Simulation summary

Pd(111) (clean surface), intact adsorbed pyridine, coverage 0.95 per nm² by r2SCAN on r2SCAN+rVV10 geometries → work function (WF) of the surface with the adsorbed species 4.46 eV
W(110) (clean surface), adsorbed product of the step WF5* → WF4* + F* (earlier: WF6 dissociates at its bond to F), coverage 0.88 per nm² by r2SCAN on r2SCAN+rVV10 geometries (remark: the product may have lower forms) → work function (WF) of the surface with the adsorbed species 5.04 eV
bare Pt(111), reacted HCl (split into Cl (on Pt) and H (on Pt)), coverage 0.94 per nm² by r2SCAN on r2SCAN+rVV10 geometries (remark: other products may be lower) → work function (WF) of the surface with the adsorbed species 5.59 eV
(111) surface of TiN with a full NH overlayer where the next nitrogen layer would lie, adsorbed atomic N, coverage 1.08 per nm² by r2SCAN on r2SCAN+rVV10 geometries (remark: an idealized termination; a bond of the surface opens) → work function (WF) of the surface with the adsorbed species 2.94 eV
(2×2) phase of fcc-site O on Ir(111) at 1/4 ML coverage, reacted TiI4 (split into I3Ti (on Ir and O) and I (on Ir)), coverage 0.98 per nm² by r2SCAN on r2SCAN+rVV10 geometries (remark: other products may be lower) → work function (WF) of the surface with the adsorbed species 5.61 eV
bare Co(0001), reacted Br2 (split into 2 × Br (on Co)), coverage 1.19 per nm² by r2SCAN on r2SCAN+rVV10 geometries (remark: other products may be lower) → work function (WF) of the surface with the adsorbed species 4.86 eV
Ru(0001)-(2×2) with 0.25 ML of O in hcp sites, adsorbed product of the step Si2Cl6 → SiCl3* + SiCl3* (SiCl3 = trichlorosilyl), coverage 0.99 per nm² by r2SCAN on r2SCAN+rVV10 geometries (remark: the product may have lower forms) → work function (WF) of the surface with the adsorbed species 4.89 eV
bare cubic TaN(100), distorted, adsorbed atomic N, coverage 0.65 per nm² by r2SCAN on r2SCAN+rVV10 geometries (remark: the thin slab distorts; the surface is metastable, as it has a lower form; a bond of the surface opens) → work function (WF) of the surface with the adsorbed species 4.07 eV